Computed values

non-crystalline HfO2 with 6.7 surface OH groups per square nanometer, reaction O-[C3H9Si]* + Hf(NO3)4 → O-Hf(NO3)3* + [C3H9Si]NO3 at a full inhibitor layer of (dimethylamino)trimethylsilane (bound by SiMe3(NMe2) + H* → SiC3H9* + C2H7N; 2.5 per nm²), at a gas pressure of 10 Pa, in a 1.19 nm² simulation cell by transition-state theory on rev-vdW-DF2//r2SCAN+rVV10 (remark: not checked against measurements; one patch of a glass that a learned potential made; with estimated vibrations) -> log10 of the site-normalized net reaction rate in s⁻¹ at 150 °C, with competing channels neglected -21.9, log10 of the site-normalized net reaction rate in s⁻¹ at 250 °C, with competing channels neglected -18.4, log10 of the site-normalized net reaction rate in s⁻¹ at 350 °C, with competing channels neglected -16.1
non-crystalline SiO2 with 4.1 surface OH groups per square nanometer, reaction O-[C3H9Si]* + Co(iPr-amd)2 → O-Co(iPr-amd)* + [C3H9Si]iPr-amd (Co(iPr-amd)2 = bis(N,N'-diisopropylacetamidinato)cobalt) at a full inhibitor layer of (dimethylamino)trimethylsilane (bound by SiMe3(NMe2) + H* → SiC3H9* + C2H7N; 2.8 per nm²), at a gas pressure of 10 Pa, in a 1.45 nm² simulation cell by transition-state theory on ωB97M-V//r2SCAN+rVV10 (remark: not checked against measurements; a higher saddle may lie on the way; from a constrained structure, not a true saddle; its electronic state is in doubt; one patch of a glass that a learned potential made; the slab has a lower form; with estimated vibrations) -> log10 of the site-normalized net reaction rate in s⁻¹ at 150 °C, with competing channels neglected -27.6, log10 of the site-normalized net reaction rate in s⁻¹ at 250 °C, with competing channels neglected -23.8, log10 of the site-normalized net reaction rate in s⁻¹ at 350 °C, with competing channels neglected -21.3
bare W(110), reaction HfI4 → HfI3* + I* at a full inhibitor layer of butanethiol (bound by BuSH → C4H9S* + ½ H2; 6.1 per nm²), 1.48 nm² cell, gas at 10 Pa by transition-state theory on r2SCAN+rVV10 (remark: not checked against measurements; from a constrained structure, not a true saddle; the final products' energy is unknown; the inhibitors move aside, over an unknown barrier; with estimated vibrations) -> log10 of the site-normalized net reaction rate in s⁻¹ at 150 °C, with competing channels neglected -45.2, log10 of the site-normalized net reaction rate in s⁻¹ at 250 °C, with competing channels neglected -36.9, log10 of the site-normalized net reaction rate in s⁻¹ at 350 °C, with competing channels neglected -31.3
clean (100)-oriented TiN surface, reaction C6H13S* + H2 → HexSH + H* at a full inhibitor layer of hexanethiol (bound by HexSH → C6H13S* + ½ H2; 5.6 per nm²), at a gas pressure of 10 Pa, in a 1.78 nm² simulation cell by transition-state theory on r2SCAN+rVV10 (remark: this method missed its lab check on layers' densities and losses; a higher saddle may lie on the way; with estimated vibrations) -> log10 of the site-normalized net reaction rate in s⁻¹ at 150 °C, with competing channels neglected -18.2, log10 of the site-normalized net reaction rate in s⁻¹ at 250 °C, with competing channels neglected -12.9, log10 of the site-normalized net reaction rate in s⁻¹ at 350 °C, with competing channels neglected -9.3, log10 of the site-normalized net reaction rate in s⁻¹ at 450 °C, with competing channels neglected -6.8